Simulation summary

RPBE-D3//r²SCAN+rVV10 predicts that HCHO/α-quartz SiO2(0001), geminal silanol density 9.7 nm⁻² (coverage 0.70 per nm², reacted: CH3O2 (with OH from the surface, on Si)) (remark: the same calculation in r2SCAN+rVV10 missed its lab check; other products may be lower) has an E_ads for reactive adsorption from the gas phase (negative if exothermic) of -0.48 eV.

PBEsol on HSE06 geometries predicts that a V_Sn center in cassiterite (SnO2) (charge -1, spin 1/2, about C1 symmetry, nucleus: Sn with 6 O at 2.04 to 2.09 Å, 4.13 Å from the atom with the most spin) (remark: the state is in doubt) has a Voronoi atomic spin population ρ of 0.001 electrons.

optB88-vdW on rev-vdW-DF2 geometries predicts that an ordered monolayer of the thiol C12H26S (R-SH → RS* + H*, R = dodecyl, H* on a surface anion) on bare monoclinic HfO2(001) (remark: this kind of calculation missed its lab check; at one density or more, includes a rearrangement of the surface) has a surface density that minimises the energy per molecule, of the two values 2.53 and 3.79 of 3.79 molecules/nm².

HSE06 on r²SCAN geometries gives amorphous SiO2 with one added Ga atom (mean over the most stable site of each cell) (remark: not checked against measurements; a learned potential made the glass) a trap level Et − Ev (+3/+1) of 1.25 eV and a trap level Et − Ev (+1/0) of 5.65 eV.

rev-vdW-DF2 predicts that the reaction CH3CH2CH2CH2* → CH3CH2CH2CH* + H* on Ru(0001) has a stretched C-H bond length in the TS geometry (bond breaking) of 1.55 angstrom, a magnitude of the TS imaginary frequency with the slab atoms held fixed of 825 cm⁻¹, a net Bader charge of the adsorbate at the transition state of -0.32 e and a ΔE_ZPE‡ for the forward reaction of -0.15 eV.

HSE06-D3(BJ)//r²SCAN+rVV10 predicts that a neutral In atom on Ga's site in clean GaAs(001)-β2(2×4) (2.55 nm² cell) (remark: r2SCAN+rVV10 missed its lab check) has a segregation energy from the sixth atomic layer to the second atomic layer (a fourfold site) (negative if favourable) of -0.11 eV, a segregation energy from the sixth atomic layer to the second atomic layer (a threefold site) (negative if favourable) of -0.10 eV and an E(layer 4) − E(layer 6) of -0.15 eV.

DD-RSH-CAM gives a La_Si center in beta-Si3N4 (remark: less sure for a partly filled d or f shell; the carriers may be the host's own; this method missed its lab check) a trap level Et − Ev (0/-1) of 2.64 eV and a trap depth Ec − Et (0/-1) of 4.24 eV.

r²SCAN-D4/SMD//B3LYP-D4 predicts that the aqueous reaction HF + Ge(OH)(GeH3)3 → H2O + GeF(GeH3)3 (undissociated molecules at 1 mol/L in pure water, no explicit solvent) (remark: checked against only a few measurements; the continuum hydrates HF too weakly) has a ΔrG(25 °C) of -33.3 kJ mol⁻¹.

r²SCAN on r²SCAN+rVV10 geometries gives the adsorbed product of the step SiH2Cl2 → SiH2Cl* + Cl* on clean (110) surface of tungsten (surface coverage 0.88 nm⁻²) (remark: the product may have lower forms) a Φ (with adsorbate) of 4.81 eV.

HSE06 predicts that (Sr, Hf)-codoped w-AlN with Sr on 25% and Hf on 25% of cation sites (zero pressure, one Al24Sr12Hf12N48 SQS) (remark: the same calculation in r2SCAN+rVV10 missed its lab check) has an ε∞,⊥ of 5.09 and a high-frequency relative permittivity ε∞ along c of 5.20.

DD-r²SCAN gives the Li_Zn-Si_Ga complex in InGaZnO4 (space group P2/m) (ordered-cation model, ground-state structure for each q) (remark: not checked against measurements) a relaxation volume (charge state +1, electron reservoir at the VBM) of -1.1 Å^3 and an Ω_rel for q = +1 with EF at the conduction-band minimum of 2.6 Å^3.

r2SCAN predicts that a Zn_Si center in Si (total magnetization (μB): 1 for q = -1, 0 for q = -2) (remark: this level is far from its measurements; such energies were too low in their lab check) has a vertical photoluminescence energy for electron capture at charge -1 of 0.25 eV, a vertical absorption energy for exciting an electron from the defect at charge -2 to the conduction band of 0.35 eV, a vertical emission energy for radiative hole capture at charge state -2 of 0.42 eV and a vertical absorption energy for exciting a valence band electron to the defect at charge -1 of 0.53 eV.

LDA gives perovskite SrTiO3 with 1 Hf for Ti in 4 formula units ((111) film at 0% biaxial strain, space group P1, pseudocubic axes a ≤ b ≤ c) (remark: not checked against measurements; for one orientation of the dopants; the cell is polar, so this may be a frozen ferroelectric's response; omits the quantum motion that keeps real SrTiO3 non-polar; includes local shifts around the defects) a P_ion (formal charges) of 9.3 μC cm⁻².

PBE0-D3(BJ)//ωB97X-D3(BJ) gives the gas-phase dissociation MoCl2(NMe2) → MoCl(NMe2) + Cl (remark: not checked against measurements) a bond dissociation energy at 0 K of 4.30 eV.

unimolecular rate theory on CCSD(T)//PBE0-D3(BJ) predicts that gaseous AlH2I (p = 10 Pa, p(N2) = 100 Pa) (remark: the same calculation in ωB97M-V missed its lab check on main-group rates) has a log10 of the total unimolecular decomposition rate constant in s⁻¹ at 100 °C, one-step channels of -24.0, a log10 of the total unimolecular decomposition rate constant in s⁻¹ at 200 °C, one-step channels of -16.6, a log10 of the total unimolecular decomposition rate constant in s⁻¹ at 300 °C, one-step channels of -11.8, a log10 of the total unimolecular decomposition rate constant in s⁻¹ at 400 °C, one-step channels of -8.5 and a temperature at which the total single-step unimolecular decomposition rate constant reaches 0.01 s⁻¹ of 760 °C.

LDA gives Si-substituted Pca2₁ HfO2, 3.12% of cation sites (zero pressure, one Hf31SiO64 SQS) (remark: not checked against measurements) an arithmetic mean of the Voigt and Reuss bulk moduli of 225 GPa and a G_VRH of 112 GPa.